KAgBeF5 (C2/c) by r²SCAN => site-averaged Ag spin moment (incl. induced contributions) 1 Bohr magnetons
MnAlO4 (I41md) by r²SCAN => site-averaged Mn spin moment (incl. induced contributions) 2 Bohr magnetons
cubic CoIrCuSi (F-43m) by r²SCAN => site-averaged Co spin moment (incl. induced contributions) 1.01 Bohr magnetons
monoclinic Li2Mn3CrO8 (C2/m) by r²SCAN+U => site-averaged Cr spin moment (incl. induced contributions) 3 Bohr magnetons
monoclinic C14H16CuN2O6 (P21/c) by r²SCAN+rVV10 => site-averaged Cu spin moment (incl. induced contributions) 1 Bohr magnetons
orthorhombic ErCoSi (Pnma) by r²SCAN (remark: With all its spins parallel, the crystal lies 27 meV per spin above this order in r2SCAN, which is far less than in the model. So its spins don't follow the model, and none of these values can be relied on) => site-averaged Co spin moment (incl. induced contributions) 0.70 Bohr magnetons
monoclinic Ca2ScIrO6 (C2/m) by r²SCAN => site-averaged Ir spin moment (incl. induced contributions) 1.99 Bohr magnetons
triclinic Ag2TaV2S6 (P-1) by r²SCAN => site-averaged V spin moment (incl. induced contributions) 2.26 Bohr magnetons
monoclinic Ba2FeV2O9 (P21/m) by r²SCAN+U => site-averaged Fe spin moment (incl. induced contributions) 4 Bohr magnetons
orthorhombic MnHfSb2O8 (Cmmm) by r²SCAN+U => site-averaged Mn spin moment (incl. induced contributions) 5 Bohr magnetons
TmCoSn (Pnma) by r²SCAN => site-averaged Co spin moment (incl. induced contributions) 1.26 Bohr magnetons
LaNiB3O7 (Cmme) by r²SCAN+U => site-averaged Ni spin moment (incl. induced contributions) 2 Bohr magnetons
triclinic Sr2AgIrO6 (P-1) by r²SCAN => site-averaged Ag spin moment (incl. induced contributions) 0.50 Bohr magnetons, site-averaged Ir spin moment (incl. induced contributions) 2.49 Bohr magnetons
Sr4MnN4 (P-1) by r²SCAN (remark: With all its spins parallel, the crystal lies 42 meV per spin above this order in r2SCAN, which is far more than in the model. So its spins don't follow the model, and none of these values can be relied on) => site-averaged Mn spin moment (incl. induced contributions) 1.78 Bohr magnetons
trigonal Ba3Fe2RhO9 (P-3m1) by r²SCAN => site-averaged Fe spin moment (incl. induced contributions) 4.6 Bohr magnetons, site-averaged Rh spin moment (incl. induced contributions) 3.06 Bohr magnetons
cubic BaGd2O4 (Fd-3m) by r²SCAN => site-averaged Gd spin moment (incl. induced contributions) 7 Bohr magnetons
tetragonal V2Mn (I4/mmm) by r²SCAN (remark: With all its spins parallel, the crystal lies 1.8 meV per spin above this order in r2SCAN, which is far less than in the model. So its spins don't follow the model, and none of these values can be relied on) => site-averaged V spin moment (incl. induced contributions) 0.84 Bohr magnetons, site-averaged Mn spin moment (incl. induced contributions) 1.12 Bohr magnetons
tetragonal TiAu4 (I4/m) by r²SCAN (remark: With all its spins parallel, the crystal lies 13 meV per spin above this order in r2SCAN, which is far less than in the model. So its spins don't follow the model, and none of these values can be relied on) => site-averaged Ti spin moment (incl. induced contributions) 0.54 Bohr magnetons
cubic SrCu3O4 (Pm-3n) by r²SCAN => site-averaged Cu spin moment (incl. induced contributions) 0.72 Bohr magnetons
orthorhombic FeSeO4 (Pnma) by r²SCAN+U => site-averaged Fe spin moment (incl. induced contributions) 4 Bohr magnetons
monoclinic Ca2Cu(PO4)2 (C2/m) by r²SCAN+U => site-averaged Cu spin moment (incl. induced contributions) 1 Bohr magnetons
monoclinic FeGaF5 (C2/m) by r²SCAN+U => site-averaged Fe spin moment (incl. induced contributions) 4 Bohr magnetons
double perovskite Ba2MnWO6 (Fm-3m) by r²SCAN+U => site-averaged Mn spin moment (incl. induced contributions) 5 Bohr magnetons
cubic Mn (Im-3m) by r²SCAN => site-averaged Mn spin moment (incl. induced contributions) 3.87 Bohr magnetons
rhombohedral AlCr2VO6 (R3) by r²SCAN+U => site-averaged V spin moment (incl. induced contributions) 2 Bohr magnetons
orthorhombic CaMg2VF8 (Cmmm) by r²SCAN+U => site-averaged V spin moment (incl. induced contributions) 3 Bohr magnetons
Ti6Bi2N (P-3m1) by r²SCAN => site-averaged Ti spin moment (incl. induced contributions) 0.25 Bohr magnetons
monoclinic CsK2Mn(PO4)2 (C2/m) by r²SCAN+U => site-averaged Mn spin moment (incl. induced contributions) 4 Bohr magnetons
FeC2O4·2H2O (C2/c) by r²SCAN+U+rVV10 => site-averaged Fe spin moment (incl. induced contributions) 4 Bohr magnetons
rhombohedral Ba2NiTeO6 (R-3m) by r²SCAN+U => site-averaged Ni spin moment (incl. induced contributions) 2 Bohr magnetons
rhombohedral EuNi6S8 (R-3) by r²SCAN+U => site-averaged Eu spin moment (incl. induced contributions) 5.02 Bohr magnetons
orthorhombic BaMoOF4 (Pbcm) by r²SCAN+U => site-averaged Mo spin moment (incl. induced contributions) 2 Bohr magnetons